First-principles data

TiFeRhGe in F-43m | PBEsol | near-Fermi-level density of states (DOS, window half-width ≈ 0.2 eV) 0.553 states/eV per atom | mean Fermi velocity ⟨v$_{F}$⟩ 2.088 10⁵ m/s | spin polarization near E$_{F}$ 96.95 % | Hill-averaged shear modulus G$_{H}$ 29.39 GPa | Hill Young's modulus E$_{H}$ 84.38 GPa | elastic stiffness constant C$_{11}$ 220.6 GPa